| compound | system | functional | remark | result |
|---|---|---|---|---|
| amorphous Ga-Zn oxide (Ga:Zn = 5:1) | Ga atom (bonded to 4 O; 3.76 Å from the defect) at interstitial H (charge -1; as H on metal; nearest metals Ga at 1.7 Å, Ga at 2.0 Å, Ga at 2.5 Å, Zn at 2.9 Å and Ga at 3.1 Å) | DFT-r2SCAN | not checked against measurements; a learned potential made the glass; usually not the lowest form at this charge; without the cell's charged background, about 0.2 eV higher per unit of positive charge; with the core hole its sign may differ | Ga 1s XPS binding energy shift (initial-state approximation) referenced to the mean of all Ga sites in the defect-free film 0.06 eV; initial-state gallium 1s core-electron binding energy minus that of the same atom without the defect -0.09 eV |
| Ni/Si-terminated NiSi(010) with one Si atom 5.0 Å below the surface replaced by W | axes chosen so that b < a < c | rev-vdW-DF2 | this method missed its lab check on pure metals | substitution energy of W for Si relative to bulk W and bulk Si 3.24 eV |